First-principles data

crystal, space group, case, method, remark, ω_max(Γ) [cm-1]
Li3Hg2In3Te8, P-4, -, r2SCAN, without LO-TO splitting, 318
Ag₂SrSe₂, #164, -, N12, without LO-TO splitting, 163
SnZnCdSe₄, #82, under biaxial strain of +2% in the (001) plane, r2SCAN+D3(BJ), without LO-TO splitting, 241
Al₃AsSb₂, #156, -, LDA, without LO-TO splitting, 360
Cd4Zn3S7, R3m, -, PBEsol, without LO-TO splitting, 335
Ti₂HfC₃, #156, -, MACE-MPA-0 (machine-learned potential), doubtful; without LO-TO splitting, 648
Hg₂CdSeTe₂, #156, -, r2SCAN, without LO-TO splitting, 164
Al₂AuZr₂, #127, -, PBEsol, without LO-TO splitting, 405
MnBa₂TeO₆, #225, under biaxial strain of +1.5% in the (001) plane, HSE06, not the ground state; without LO-TO splitting, 709
LiZn2ScSe4, I-42m, -, PBEsol0, without LO-TO splitting, 361
AlB₂P₂As, #119, under biaxial strain of +3% in the (100) plane, r2SCAN, without LO-TO splitting, 671
4H-silver, #194, -, MACE-MPA-0 (machine-learned potential), without LO-TO splitting, 146
L10 iron platinum, #123, -, HSE12s, without LO-TO splitting, 219
B₄NAs₂Bi, #82, -, r2SCAN, without LO-TO splitting, 776
La2CrMoO8, C2, "+3% uniaxial strain along [001], other dimensions held", r2SCAN, without LO-TO splitting, 880
TiPbF₆, #225, +1.5% uniaxial deformation along [001], r2SCAN, without LO-TO splitting, 626
Al₂Ga₄P₃As₃, #115, -, r2SCAN, without LO-TO splitting, 442
TiZrBa₂N₄, #82, in the Ba₂HfZrN₄ lattice, PBEsol, without LO-TO splitting, 777
Al₅GaP₆, #115, -, PBEsol, without LO-TO splitting, 478
ScGe (scandium monogermanide), #63, under biaxial strain of +1.6% in the (001) plane, PBEsol, without LO-TO splitting, 262
Ga₂Al₂ScN₅, #160, -, HSE06, without LO-TO splitting, 812
Rh2Cu3, R-3m, -, r2SCAN, without LO-TO splitting, 254
LuKO₂, #194, under +6.75% shear between [11̄00] and [112̄0], r2SCAN, without LO-TO splitting, 514
HfPb2GeO8, Cmm2, -, PBEsol, without LO-TO splitting, 732